* Li2NbSbO6 (R3): PBE volume 12 Å³/atom